Computed values

r2SCAN predicts that Ti10Ga3Sb3 (P-62m) has a per-atom electron population of the occupied Ti(3d) states of 3.0, a DOS-weighted average of E − EF over occupied Ti 3d states of -1.47 eV, a per-atom electron population of the occupied Ga(4s) states of 1.2, a DOS-weighted average of E − EF over occupied Ga 4s states of -6.64 eV, a per-atom electron population of the occupied Ga(4p) states of 2.7 and a DOS-weighted average of E − EF over occupied Ga 4p states of -2.39 eV.
r2SCAN predicts that ScZn2Ga (P4/mmm) has an elastic modulus c11 of 129 GPa, an elastic modulus c12 of 83.5 GPa, an elastic modulus c13 of 57.2 GPa, an elastic modulus c33 of 135 GPa, an elastic modulus c44 of 67.1 GPa and an elastic modulus c66 of 72.6 GPa.
r2SCAN gives monoclinic Sr3Au4Al2 (C2/m) an elastic modulus c46 of -6.2 GPa.
r2SCAN gives orthorhombic Ho3Rh3Ga8 (Immm) an unscreened Drude plasma energy of 3.18 eV, a minimum unscreened plasma energy over polarizations of 2.35 eV, a lowest plasmon energy of 14.40 eV, a solar absorptance at zero transmittance of 44 %, a T_vis of a 10 nm film of 24 % and a hyperbolic bandwidth of 0.00 eV.
r2SCAN+U predicts that orthorhombic KGdNiO3 (Cmcm) has an average volume per atom of 17 A^3/atom.
r2SCAN predicts that rhombohedral Sc4Ir2Al (R-3m) has a bulk modulus B0 of 119 GPa.
r2SCAN predicts that rhombohedral Li4In3RhO8 (R-3m) has a per-atom electron population of the occupied In(5s) states of 0.6, an occupied In 5s band center relative to the valence band maximum of -5.67 eV, a per-atom electron population of the occupied In(5p) states of 0.7, an occupied In 5p band center relative to the valence band maximum of -4.20 eV, a per-atom electron population of the occupied Rh(4d) states of 7.4 and an occupied Rh 4d band center relative to the valence band maximum of -1.78 eV.
r2SCAN+rVV10 predicts that orthorhombic Rb2AgSrCl5 (Cmc2_1) has an EFG tensor eigenvalue Vzz for Ag of 8.80 ×10²¹ V/m², a η of the EFG at Ag of 0.45, an EFG tensor eigenvalue Vzz for Sr of 2.38 ×10²¹ V/m², a η of the EFG at Sr of 0.72, a magnitude of the Sr quadrupole coupling constant of 17.6 MHz and a highest NQR transition frequency for Sr of 2.80 MHz.
r2SCAN predicts that trigonal RhCu3Al6 (P3m1) has an unscreened plasma frequency of 5.19 eV, an RMS Fermi velocity of 9.94 ×10⁵ m/s, a figure of merit ρ0λ of 18.4 ×10⁻¹⁶ Ω m², a minimum plasma energy ħω_p of 3.07 eV, a largest intraband plasma frequency of 5.98 eV and a resistivity scaling figure of merit ρλ for the best axis of 13.9 ×10⁻¹⁶ Ω m².
r2SCAN gives tetragonal Ta5Mn4Ni (P4/mmm) a shear modulus of 107 GPa, an E-modulus of 280 GPa, a Poisson's ratio ν of 0.31, a mass density of 13.9 g/cm^3, a bulk modulus under hydrostatic loading of 246 GPa and a Ranganathan–Ostoja-Starzewski anisotropy index of 0.19.
r2SCAN+rVV10 gives trigonal Cs3Bi2Cl9 (P-3m1) a mean atoms-in-molecules (AIM) charge on Cs of 0.89 e, a mean atoms-in-molecules (AIM) charge on Bi of 1.71 e and a mean atoms-in-molecules (AIM) charge on Cl of -0.68 e.
r2SCAN gives orthorhombic ErYMgS4 (Imma) a closest Mg–S contact distance of 2.49 Å, a closest Er–S contact distance of 2.71 Å and a closest Y–S contact distance of 2.73 Å.
r2SCAN+rVV10 predicts that Na3AgPu2Se6 (C2/m) has a hull distance of 23 meV per atom, a cohesive energy per atom of 3.87 eV per atom, a mass density of 6.33 g/cm^3 and a DFT+SOC formation energy of -1.363 eV per atom.
r2SCAN+rVV10 gives orthorhombic NiV2Se5 (Cmcm) a net magnetic moment μ of 0.0 μ_B/atom.
r2SCAN shifted to the HSE06 gap gives rhombohedral Ac2HfP2N6 (R-3m) a RI at 589 nm (polarization ⊥ c) of 2.61 and a c-axis refractive index at 589 nm of 2.53.
r2SCAN predicts that orthorhombic Y3ScPd4 (Pmmm) has a DOS(EF) of 0.59 per eV per atom.